DFT results

| crystal | space group | theory | calculated band gap [eV] | measured |
|---|---|---|---|---|
| CdAs2 | I4122 | B1WC | 1.0 | band gap 1.0 eV (approximate value, crystalline) |
| cubic RuPtZnAl | #216 | DFT-HSE06 | 0.0 | - |